When a (100) slab of orthorhombic ferrous sulphate [Pmn2₁, No. 31] (thickness t = 5.9 Å) is calculated with DFT-HSE06 (remark: not the ground state), the surface energy is 0.3 J/m².
We ran WC on monoclinic ZnGePAs [Cc, No. 9] and found that its calculated band gap is 0.7 eV.
When a hafnium-for-vanadium substitution (site 2 of 4) in trigonal V₈Nb₃Zr [P3m1, No. 156] (substitution level 1/24) is calculated with DFT-HSE06, the substitution energy is 1.2 eV.
We ran DFT-HSE06 on a (010) slab of orthorhombic Ir₅Mn [Cmmm, No. 65] (thickness t = 11.4 Å) and found that its density of states within about 0.2 eV of the Fermi level is 0.719 states/eV per atom, its spin polarisation near the Fermi level is 23.83 % and its largest spin moment on one atom is 3.805 μB.
We ran r2SCAN+D3(BJ) on a (112̄0) slab of rhombohedral AlLuMgO₄ [R3m, No. 160] (thickness t = 8.4 Å) and found that its surface energy is 1.5 J/m².
When the (001) surface of NaPoSe2 [I41/amd] (11.9 Å film) is calculated with DFT-r2SCAN, the mean distance to the nearest neighbour is 2.820 Å, the distance between the film's outermost nuclei is 9.292 Å and the shortest distance between two atoms is 2.650 Å.
We ran DFT-PBEsol on a (001) slab of tetragonal NbScGe [I4/mmm, No. 139] (thickness t = 14.8 Å) and found that its density of states within about 0.2 eV of the Fermi level is 0.847 states/eV per atom.
When Ca2SnS4 [Pbam] is calculated with PET-OMat-S (machine-learned potential), the volume is 23 Å³ per atom.
We ran HSE03 on a (100) slab of orthorhombic ZnNi₂Ca₂ [Immm, No. 71] (thickness t = 6.1 Å) (remark: doubtful: it includes the strain energy of another functional's geometry) and found that its surface energy is 0.9 J/m².
In experiments on AgAlO2 (β, cristobalite type), the band gap is 2.95 eV. When hexagonal silver aluminum oxide [P6₃/mmc, No. 194] is calculated with HISS, the calculated widest gap near the Fermi level is 3.719 eV and the calculated gap between filled and empty levels is 3.719 eV.
When neutral hafnium on the niobium site (site 1 of 3) in rhombohedral WNb₃HfC₅ [R3m, No. 160] (supercell of 40 atoms) is calculated with DFT-PBEsol, the density of states within about 0.4 eV of the Fermi level is 0.321 states/eV per atom.
When Ni6SiSb [P4/mmm] is calculated with r2SCAN+SOC, the density of states within about 0.4 eV of the Fermi level is 0.630 states/eV per atom.
We ran DFT (LDA) on a bromine-for-tellurium substitution in tetragonal PbTe₂ [I4/mcm, No. 140] (substitution level 1/16) (remark: doubtful: it includes the strain energy of another functional's geometry) and found that its substitution energy is -1.0 eV.
When a (112̄0) slab of trigonal TiSiC₂ [P3m1, No. 156] (thickness t = 6.5 Å) is calculated with DFT-r2SCAN, the surface energy is 2.0 J/m².
When a (100) slab of tetragonal CuTlF₃ [I4/mcm, No. 140] (thickness t = 5.9 Å) is calculated with DFT-HSE06 (remark: doubtful: it includes the strain energy of another functional's geometry), the surface energy is 0.2 J/m².
We ran PBEsol+SOC on a tin-for-bismuth substitution in hexagonal BiCuSr [P6̄m2, No. 187] (substitution level 1/8) (remark: doubtful) and found that its density of states within about 0.4 eV of the Fermi level is 0.346 states/eV per atom.
We ran DFT-PBEsol on monoclinic BiGdO₃ [Cm, No. 8] and found that its lattice constant a is 8.835 Å, its lattice constant b is 8.630 Å, its lattice constant c is 4.426 Å, its density is 8.153 g/cm³, its mean distance to the nearest neighbour is 2.155 Å and its β of the conventional cell is 90.17 °.
We ran DFT-PBEsol on Pd4Cd5 [I4/mmm] and found that its volume is 17 Å³ per atom.
We ran DFT-PBEsol on a (101) slab of tetragonal BiAu₃Mg₂ [P4/mmm, No. 123] (thickness t = 9.5 Å) and found that its surface energy is 1.0 J/m².
When Ba4N2FBr [C2/m] is calculated with DFT-HSE06, the volume is 26 Å³ per atom.
We ran PBEsol+DMFT on monoclinic Ni₃Pd [C2/m, No. 12] and found that its largest lasting moment of a d shell in the paramagnet is 0.446 μB, its largest instantaneous moment of a d shell is 1.045 μB and its mass enhancement of the quasiparticles is 2.607.
When a (112̄0) slab of rhombohedral RhKF₆ [R3̄, No. 148] (thickness t = 11.2 Å) is calculated with DFT-PBEsol, the work function is 7.8 eV.
When a neutral native platinum interstitial in rhombohedral SnPt₃Sr₂ [R3̄m, No. 166] (24 atoms per supercell, pure elements as reference) is calculated with DFT-r2SCAN, the defect formation energy is 3.0 eV.
When a (112̄0) slab of hexagonal Sc₂CS [P6₃/mmc, No. 194] (thickness t = 8.5 Å) is calculated with N12 (remark: doubtful: it includes the strain energy of another functional's geometry), the surface energy is 1.7 J/m².
When a gold-for-zinc substitution (site 2 of 5) in orthorhombic Zn₇NiCa₂ [C222, No. 21] (substitution level 1/21) is calculated with DFT-PBEsol (remark: doubtful), the substitution energy is -0.5 eV.
When hexagonal PbZnYb [P6₃mc, No. 186] is calculated with DFT-PBEsol, the volume is 23 Å³ per atom.
When Zr2Br3ClI4 [P1] is calculated with rev-vdW-DF2 (remark: doubtful), the mean electron mass is 2.30 electron masses.
We ran DFT-PBEsol on a hafnium-for-aluminum substitution in D03 AlCu₃ (substitution level 1/8) and found that its density of states within about 0.4 eV of the Fermi level is 0.325 states/eV per atom.
When an arsenic-for-sulfur substitution (site 2 of 8) in trigonal SnTi₂ZrS₈ [P3m1, No. 156] (substitution level 1/24) is calculated with r2SCAN+D3(BJ), the lattice constant a is 3.549 Å, the lattice constant c is 23.16 Å, the mean distance from the doped site to its 3 nearest neighbours is 2.678 Å and the change in volume per atom is -1.030 %.
When a neutral niobium vacancy in tetragonal Mo₂V₅Nb [I4/mmm, No. 139] (32 atoms per supercell, pure elements as reference) is calculated with optB88-vdW (remark: doubtful: it includes the strain energy of another functional's geometry), the defect formation energy is 2.4 eV.
We ran rev-vdW-DF2 on ThSi2-type yttrium disilicide [I4₁/amd, No. 141] and found that its density of states within about 0.4 eV of the Fermi level is 0.432 states/eV per atom.
We ran PET-OMat-S (machine-learned potential) on a silver-for-magnesium substitution in tetragonal MnMgP [P4/nmm, No. 129] (substitution level 1/8) and found that its substitution energy is 0.8 eV.